Compound; Space group; Case; Functional; Result
orthorhombic AgSO4; Pnma; -; r²SCAN; E_f -1.01 eV atom⁻¹
Zn5In2Sn5N12; Cm; -; r²SCAN+rVV10; bulk elastic modulus 149 GPa
orthorhombic Pt2Al; Pnma; (013) slab; RPBE; "RPBE adsorption energy of C 2.87 eV; ΔE_ads(CH3) at the RPBE level 0.76 eV; E_ads(C) − E_ads(CH3) (RPBE) 2.10 eV"
monoclinic Sb10F29; Cm; -; r²SCAN+rVV10; "ρ 4.77 g cm⁻³; signed distance to the hull of all other phases (positive above) 23 meV per atom; E_coh per atom 3.81 eV atom⁻¹"